{"formula": "monoclinic TaAl₁₁La₆O₂₈", "sg": "C2", "case": "gap: G0W0, wavelength: 193, period: 100, width: 30, height: 150", "xc": "r²SCAN with the gap of G0W0 from r²SCAN, with independent particles", "film's refractive index n at 193 nm": 1.99, "film's extinction coefficient k at 193 nm": 0.00}